indium zinc oxide (amorphous, 1 In per 3 Zn), O atom (neighbours Zn at 1.92 Å (which has 3 O), Zn at 2.05 Å (4 O), Zn at 2.06 Å (4 O), In at 2.18 Å (5 O); 2.78 Å from the defect) at an O vacancy (charge +2; the missing O was bonded to 4 Zn; nearest metals Zn at 2.4 Å, Zn at 2.5 Å, Zn at 2.5 Å, Zn at 2.6 Å and Zn at 2.8 Å) | LAK ΔSCF on r2SCAN geometries (remark: not checked against measurements; a learned potential made the glass; without the cell's charged background, about 0.2 eV higher per unit of positive charge) | O 1s binding energy relative to the average for oxygen in the defect-free film: 0.58 eV
a-InGaZnO4 at a low density of 5.24 g/cm³, O atom (neighbours Ga at 1.87 Å (which has 4 O), Zn at 1.89 Å (3 O), Zn at 2.06 Å (4 O), Zn at 2.12 Å (4 O); 3.26 Å from the defect) at an O vacancy (charge +2; the missing O was bonded to 2 Ga and 2 Zn; nearest metals Zn at 1.8 Å, Zn at 2.5 Å, Ga at 2.5 Å, Ga at 2.6 Å and Zn at 3.5 Å) | LAK ΔSCF on r2SCAN geometries (remark: not checked against measurements; a learned potential made the glass; includes a lasting rearrangement of the glass; without the cell's charged background, about 0.2 eV higher per unit of positive charge) | O 1s binding energy relative to the average for oxygen in the defect-free film: 0.05 eV
alpha-quartz silicon dioxide (P3_221, No. 154), Sb incorporated on the Si sublattice (Sb_Si), charge -1, atom: O with 1 Si at 1.58 Å and 1 Sb at 2.08 Å, 2.1 Å from the defect | HSE06 ΔSCF on r2SCAN geometries (remark: such values missed their lab check) | O 1s core-electron binding energy shift (ΔCEBE) relative to the pristine lattice: -3.20 eV
a-InGaZnO (In:Ga:Zn = 5:1:6), O atom (neighbours In at 2.09 Å (which has 4 O), In at 2.15 Å (5 O), In at 2.21 Å (5 O), In at 2.44 Å (6 O); 1.77 Å from the defect) at an O vacancy (charge +2; the missing O was bonded to 4 In; nearest metals In at 1.7 Å, In at 2.1 Å, In at 2.3 Å, In at 2.5 Å and Zn at 3.2 Å) | LAK ΔSCF on r2SCAN geometries (remark: not checked against measurements; a learned potential made the glass; includes a lasting rearrangement of the glass; without the cell's charged background, about 0.2 eV higher per unit of positive charge) | O 1s binding energy relative to the average for oxygen in the defect-free film: 0.40 eV
amorphous In-Ga-Zn oxide (In:Ga:Zn = 1:3:2), O atom (neighbours Ga at 1.88 Å (which has 4 O), Ga at 1.90 Å (4 O), Zn at 1.96 Å (4 O); 3.41 Å from the defect) at an O vacancy holding one H (charge +1; as H on metal; the missing O was bonded to 1 In, 1 Ga and 2 Zn; nearest metals Ga at 1.8 Å, Zn at 1.9 Å, In at 2.4 Å, Zn at 2.6 Å and Ga at 3.6 Å) | LAK ΔSCF on r2SCAN geometries (remark: not checked against measurements; a learned potential made the glass; without the cell's charged background, about 0.2 eV higher per unit of positive charge) | O 1s binding energy relative to the average for oxygen in the defect-free film: -0.57 eV
a-InGaZnO (In:Ga:Zn = 4:2:3), O atom (of a hydroxyl; neighbours Ga at 1.84 Å (which has 4 O), Zn at 1.93 Å (4 O); H at 1.039 Å; 1.04 Å from the defect) at interstitial H (charge -1; as a hydroxyl; nearest metals Ga at 2.2 Å, Zn at 2.2 Å, Ga at 2.5 Å, Zn at 2.6 Å and In at 3.1 Å) | r2SCAN ΔSCF (remark: a learned potential made the glass; metals trap two of the electrons, and in HSE06 such forms are almost never as stable as charge +1; includes a lasting rearrangement of the glass; without the cell's charged background, about 0.2 eV higher per unit of positive charge) | O 1s binding energy relative to the average for oxygen in the defect-free film: 0.53 eV
a-InGaZnO (In:Ga:Zn = 2:2:1), O atom (neighbours Ga at 1.82 Å (which has 4 O), Zn at 2.04 Å (5 O), In at 2.20 Å (6 O)), defect-free, quenched sample 1 | HSE06 ΔSCF on r2SCAN geometries (remark: not checked against measurements; a learned potential made the glass) | O 1s binding energy relative to the average for oxygen in the defect-free film: 0.23 eV
pristine Al(111), O atom (bonded to C) of intact adsorbed CO, coverage 0.91 per nm² | r2SCAN ΔSCF on r2SCAN+rVV10 geometries (remark: not checked against measurements) | ΔEB(O 1s) relative to C-bonded O in CO gas with the surface's pre-adsorption work function added: -5.87 eV | initial-state contribution to the O 1s core-level shift relative to O bonded to C in gas-phase CO, with the work function of the adsorbate-free surface added: -0.23 eV | screening term in ΔEB(O 1s) relative to C-bound O in CO(g), with the adsorbate-free work function φ added to the Fermi-referenced EB: -5.64 eV
SiO2/Si0.75Ge0.25(001) strained to Si, O atom (bonded to 2 Si at 1.64 to 1.65 Å with an angle of 141°; 0.3 Å into the Si0.75Ge0.25 from the interface) in a stack | r2SCAN ΔSCF on HSE06 geometries (remark: atoms' shifts narrowly missed their lab check; one small model of the interface; the alloy is an ordered stand-in; includes this model's interface dipole) | O 1s binding energy shift relative to the average inside the amorphous SiO2: -1.34 eV
amorphous In-Ga-Zn oxide (In:Ga:Zn = 10:1:1), O atom (neighbours In at 2.09 Å (which has 5 O), In at 2.10 Å (5 O), In at 2.21 Å (6 O); 2.7 Å from the defect) at an O vacancy holding one H (charge +1; as H on metal; the missing O was bonded to 3 In and 1 Zn; nearest metals In at 2.1 Å, In at 2.2 Å, Zn at 2.4 Å, In at 2.8 Å and In at 3.4 Å) | LAK ΔSCF on r2SCAN geometries (remark: not checked against measurements; a learned potential made the glass; without the cell's charged background, about 0.2 eV higher per unit of positive charge) | O 1s binding energy relative to the average for oxygen in the defect-free film: -0.20 eV
SiO2/Si(111), O atom (bonded to 2 Si at 1.60 to 1.75 Å with an angle of 116°; 2.3 Å from the defect's centre; 1.0 Å into the amorphous SiO2 from the interface) at interstitial H (charge -1; 0.6 Å into the amorphous SiO2 from the interface) in a stack | HSE06 ΔSCF (remark: atoms' shifts narrowly missed their lab check; one small model of the interface) | ΔEB(O 1s) relative to the same atom in the defect-free system: -1.54 eV
indium gallium oxide (amorphous, 3 In per 1 Ga), O atom (neighbours In at 2.12 Å (which has 5 O), In at 2.15 Å (6 O), In at 2.31 Å (5 O), In at 2.33 Å (5 O); 2.76 Å from the defect) at an O vacancy holding one H (charge +1; as H on metal; the missing O was bonded to 3 In and 1 Ga; nearest metals In at 2.0 Å, In at 2.2 Å, In at 2.3 Å, Ga at 2.9 Å and In at 3.7 Å) | HSE06 ΔSCF on r2SCAN geometries (remark: not checked against measurements; a learned potential made the glass; without the cell's charged background, about 0.2 eV higher per unit of positive charge) | O 1s binding energy relative to the average for oxygen in the defect-free film: -0.11 eV
a-Al2O3/a-InGaZnO4 stack, O atom (bonded to 1 Si at 1.63 Å, 1 Al at 2.03 Å and 1 Ga at 2.03 Å; bonded to the added Si; 0.9 Å into the amorphous InGaZnO4 from the interface) at Si on Ga's site with added H (charge +2; 2.2 Å into the amorphous InGaZnO4 from the interface) in a stack | HSE06 ΔSCF (remark: atoms' shifts narrowly missed their lab check; one small model of the interface; includes a wider rearrangement of the stack) | ΔEB(O 1s) relative to the same atom in the defect-free system: 1.71 eV
indium zinc oxide (amorphous, 1 In per 2 Zn), hydroxyl's O at interstitial H (charge +1) | LAK ΔSCF on r2SCAN geometries (remark: a learned potential made the glass; without the cell's charged background, about 0.2 eV higher per unit of positive charge; some sites aren't minima in HSE06; some sites include a lasting rearrangement of the glass) | ΔEB(O 1s) relative to the O average in the defect-free film (mean of 8 sites): 1.84 eV | O 1s chemical shift with respect to the average O 1s binding energy in the defect-free film, lowest of 8 sites: 1.35 eV | O 1s binding energy minus its mean over O atoms in the defect-free film, highest of 8 sites: 2.52 eV
amorphous Al2O3 with 7.2 OH groups/nm², O atom (in CO2; bonded to C; accepting 2 H bonds from O) of reacted CO2 (turned into CHO3 (with OH from the slab, on Al)), coverage 0.90 per nm² | r2SCAN ΔSCF on r2SCAN+rVV10 geometries (remark: not checked against measurements; one small patch, and a learned potential made the glass; the surface is metastable, as it has a lower form; other products may be lower) | O 1s binding energy minus that of O bonded to C in gaseous CO2: -4.13 eV | ΔBE_initial(O 1s) vs. O bonded to C in CO2(g): -2.28 eV | O 1s BE shift due to final-state effects, referenced to O bound to C in CO2 vapor: -1.85 eV
AlN (aluminum nitride), C incorporated on the N sublattice paired with O incorporated on the N sublattice (C_N–O_N), charge 0, atom: O with 4 Al at 1.93 to 2.03 Å, part of the defect | r2SCAN ΔSCF (remark: such values missed their lab check) | ΔEB(O 1s) relative to O_N (q = +1): -0.65 eV | O 1s BE shift due to initial-state effects, relative to the O-on-N defect at q = +1: -0.63 eV | O 1s XPS shift due to final-state effects (referenced to oxygen substituting for nitrogen in the +1 charge state): -0.02 eV
SiO2 on the polar faces of 4H-SiC, O atom (bonded to 2 Si at 1.58 to 1.75 Å with an angle of 155°; 2.3 Å from the defect's centre; 1.6 Å into the amorphous SiO2 from the interface at the C face (000-1) of 4H-SiC) at interstitial H (charge -1; 1.7 Å into the amorphous SiO2 from the interface at the C face (000-1) of 4H-SiC) in a stack | PBEsol ΔSCF on HSE06 geometries (remark: atoms' shifts narrowly missed their lab check; one small model of the interface; atoms move off their sites) | ΔEB(O 1s) relative to the same atom in the defect-free system: -1.67 eV | contribution of initial-state effects to the oxygen 1s XPS shift compared with the same atom without the defect: -1.51 eV | final-state component of the O 1s CLS vs. the same atom in the defect-free cell: -0.16 eV
gallium zinc oxide (amorphous, 1 Ga per 5 Zn), O atom (neighbours Ga at 1.84 Å (which has 4 O), Zn at 1.90 Å (3 O), Zn at 1.93 Å (4 O); 2.49 Å from the defect) at an O vacancy holding one H (charge +1; as H on metal; the missing O was bonded to 1 Ga and 3 Zn; nearest metals Zn at 1.5 Å, Zn at 2.1 Å, Zn at 2.1 Å, Ga at 2.4 Å and Zn at 3.4 Å) | r2SCAN ΔSCF (remark: not checked against measurements; a learned potential made the glass; without the cell's charged background, about 0.2 eV higher per unit of positive charge) | O 1s binding energy relative to the average for oxygen in the defect-free film: 0.12 eV
Si(100)-(2×1), with one H on each dimer atom, O atom (in CH3O2; bonded to H and C) of reacted HCOOH (turned into CH3O2 (with H from the slab, on Si)), coverage 0.85 per nm² | HSE06 ΔSCF on r2SCAN+rVV10 geometries (remark: not checked against measurements; other products may be lower) | O 1s core-level shift with respect to the O atom bound to H and C in gaseous HCOOH: -3.16 eV
a-InGaZnO (In:Ga:Zn = 1:2:1), O atom (neighbours Ga at 1.89 Å (which has 4 O), In at 2.22 Å (5 O), In at 2.23 Å (5 O), In at 2.44 Å (6 O); 1.75 Å from the defect) at an O vacancy (charge +2; the missing O was bonded to 2 In and 1 Ga; nearest metals Ga at 2.0 Å, In at 2.0 Å, In at 2.9 Å, In at 3.4 Å and Ga at 3.5 Å) | LAK ΔSCF on r2SCAN geometries (remark: not checked against measurements; a learned potential made the glass; includes a lasting rearrangement of the glass; without the cell's charged background, about 0.2 eV higher per unit of positive charge) | O 1s binding energy relative to the average for oxygen in the defect-free film: 0.88 eV
a-SiO2 between two Mo(110) contacts (1.8 extra O/nm²), O atom (bonded to 2 Si at 1.62 Å with an angle of 139°; 4.4 Å into the amorphous SiO2 from the electrode's outer plane) in a stack | LAK ΔSCF on r2SCAN geometries (remark: atoms' shifts narrowly missed their lab check; one small model of the interface; the stack has a lower, rebuilt form; the shift's zero is unsure by a few tenths of an eV) | oxygen 1s binding energy minus its average over the amorphous SiO2 region 3 to 5.5 Å away from the metal: 0.45 eV
gallium zinc oxide (amorphous, 1 Ga per 2 Zn), O atom (neighbours Ga at 1.81 Å (which has 4 O), Zn at 1.97 Å (4 O), Zn at 2.00 Å (4 O); 2.54 Å from the defect) at interstitial H (charge -1; as H on metal; nearest metals Ga at 1.5 Å, Zn at 2.2 Å, Zn at 2.3 Å, Zn at 2.9 Å and Zn at 3.4 Å) | r2SCAN ΔSCF (remark: not checked against measurements; a learned potential made the glass; usually not the lowest form at this charge; without the cell's charged background, about 0.2 eV higher per unit of positive charge) | O 1s binding energy relative to the average for oxygen in the defect-free film: -0.18 eV
rhombohedral perovskite LAO, Sn incorporated on the Al sublattice (Sn_Al), charge +1, atom: O with 1 Al at 1.87 Å, 1 Sn at 2.00 Å and 4 La at 2.51 to 3.02 Å, 2.0 Å from the defect | r2SCAN ΔSCF (remark: such values missed their lab check) | O 1s core-electron binding energy shift (ΔCEBE) relative to the pristine lattice: 0.56 eV | initial-state component of the oxygen 1s XPS chemical shift, referenced to the defect-free host: 0.64 eV | final-state relaxation contribution to the O 1s BE shift from the perfect-lattice value: -0.08 eV
indium zinc oxide (amorphous, 1 In per 1 Zn), O atom (of a hydroxyl; neighbours In at 2.15 Å (which has 6 O), In at 2.23 Å (5 O), In at 2.43 Å (5 O); H at 0.976 Å; 0.98 Å from the defect) at interstitial H (charge -1; as a hydroxyl; nearest metals In at 2.6 Å, In at 2.6 Å, Zn at 2.7 Å, In at 2.7 Å and Zn at 2.7 Å) | r2SCAN ΔSCF (remark: a learned potential made the glass; the structure isn't a minimum in HSE06; it may ionize in a larger cell; metals trap two of the electrons, and in HSE06 such forms are almost never as stable as charge +1; includes a lasting rearrangement of the glass; without the cell's charged background, about 0.2 eV higher per unit of positive charge) | O 1s binding energy relative to the average for oxygen in the defect-free film: 1.69 eV
a-ZrO2/a-Al2O3 stack, O atom (bonded to 1 Al at 1.85 Å and 3 Zr at 2.07 to 2.52 Å; 0.6 Å into the amorphous ZrO2 from the interface) in a stack | PBEsol ΔSCF on HSE06 geometries (remark: atoms' shifts narrowly missed their lab check; one small model of the interface) | O 1s binding energy shift relative to the average inside the amorphous ZrO2: 0.54 eV | initial-state contribution to the O 1s core-level shift relative to the mean line inside the amorphous ZrO2: 0.16 eV | O 1s final-state shift vs. the mean BE inside the a-ZrO2 layer: 0.38 eV
bixbyite indium(III) oxide, Be incorporated on the In sublattice (Be_In), charge -1, on the In site with 6 O at 2.13 to 2.23 Å, atom: O with 3 In at 2.06 to 2.14 Å, 3.1 Å from the defect | r2SCAN ΔSCF (remark: such values missed their lab check) | O 1s core-electron binding energy shift (ΔCEBE) relative to the pristine lattice: -1.15 eV | initial-state component of the oxygen 1s XPS chemical shift, referenced to the defect-free host: -1.19 eV | final-state relaxation contribution to the O 1s BE shift from the perfect-lattice value: 0.04 eV
O-precovered Ru(0001) (0.25 ML, hcp sites, 2×2), O atom (bonded to C, and to Ru of the surface) of intact adsorbed HCOOH, coverage 0.99 per nm² | RPBE ΔSCF on r2SCAN+rVV10 geometries (remark: not checked against measurements) | ΔEB(O 1s) relative to C-bonded O in HCOOH gas with the surface's pre-adsorption work function added: -1.65 eV
HfO2/SiO2 on Si(110), O atom (bonded to 2 Si at 1.61 to 1.67 Å with an angle of 141°; 3.3 Å from the defect's centre; 0.6 Å into the amorphous SiO2 from the Si/SiO2 interface at the channel's lower face) at a Si dangling bond (backed by three Si, a centre of the Pb family) (charge -1; 0.6 Å into the Si from the Si/SiO2 interface at the channel's lower face) in a stack | HSE06 ΔSCF (remark: atoms' shifts narrowly missed their lab check; one small model of the interface) | ΔBE of O 1s (reference: mean line inside the a-SiO2 on top of the channel, defect absent): -1.30 eV
hydroxylated m-HfO2(-111) with terminal and bridging OH coverages of 2.3 and 2.3 nm⁻², O atom (in C2H6HfO2; bonded to C and Hf) of the adsorbed product of the step O-H* + O-Hf(OMe)3* → (O)2Hf(OMe)2* + MeOH (earlier: Hf(OMe)4 monomer binds at O-H and loses OMe as MeOH), coverage 0.76 per nm² | r2SCAN ΔSCF on r2SCAN+rVV10 geometries (remark: not checked against measurements; the product may have lower forms) | O 1s core-electron binding energy shift (ΔCEBE) relative to O bonded to both C and Hf in gas-phase tetramethoxyhafnium: -0.22 eV | initial-state part of the O 1s shift (relative to O bonded to C and Hf in gaseous Hf(OMe)4): 0.77 eV | final-state (screening) part of the O 1s shift (relative to O bonded to C and Hf in gaseous Hf(OMe)4): -0.99 eV
Al2O3/SiO2 bilayer on (001) silicon, O atom (bonded to 3 Al at 1.76 to 1.88 Å; 3.8 Å into the amorphous Al2O3 from the SiO2/Al2O3 interface nearest the channel's lower face) in a stack | PBEsol ΔSCF on HSE06 geometries (remark: atoms' shifts narrowly missed their lab check; one small model of the interface; includes this model's interface dipole) | O 1s core-level shift relative to the mean binding energy inside the amorphous SiO2 on the channel's top face: -0.95 eV | ΔE_init(O 1s) relative to the mean binding energy inside the a-SiO2 on the channel's upper face: -0.61 eV | final-state contribution to the O 1s core-level shift relative to the mean line inside the amorphous SiO2 on the upper face of the channel: -0.34 eV
beta-gallium(III) oxide, P incorporated on the Ga sublattice (P_Ga), charge +2, on the Ga site with 4 O at 1.84 to 1.87 Å, atom: O with 1 P at 1.57 Å and 2 Ga at 1.95 to 2.22 Å, 1.6 Å from the defect | HSE06 ΔSCF on r2SCAN geometries (remark: such values missed their lab check) | ΔEB(O 1s) relative to the same site in the perfect lattice: 2.27 eV | O 1s core-level shift with respect to the site-averaged pristine bulk value: 2.40 eV
monoclinic zirconium dioxide, Si incorporated on the Zr sublattice paired with H in an interstitial position (Si_Zr–H_i), charge -1, atom: O with 1 Si at 1.63 Å and 2 Zr at 2.12 to 2.22 Å, 1.6 Å from the defect | HSE06 ΔSCF on r2SCAN geometries (remark: such values missed their lab check) | ΔEB(O 1s) relative to the same site in the perfect lattice: 0.97 eV | O 1s core-level shift with respect to the site-averaged pristine bulk value: 0.72 eV